[DFT-LDA] RuRh7 [Fm-3m], neutral Ru-on-Rh antisite (next to 12 Rh), 32-atom cell, Rh-rich (remark: doubtful: it includes the strain energy of another functional's geometry): E_f = -0.28 eV
[HISS] LuNbO6Sr2 (010) surface [#14], 11.6 Å thin film: valence band maximum below the vacuum level = 7.06 eV
[PBEsol+DMFT] γ′-Co3Ti, Re_{Ti} center, 1 of 8 replaced: maximum dynamically screened moment of a d shell in the paramagnetic state = 0.332 μB, maximum instantaneous local moment of a d shell = 1.613 μB
[DFT-LDA] CsTiTe2 [C2/c], (001) surface, 8.8 Å film (remark: doubtful: it includes the strain energy of another functional's geometry): surface formation energy = 0.56 J/m2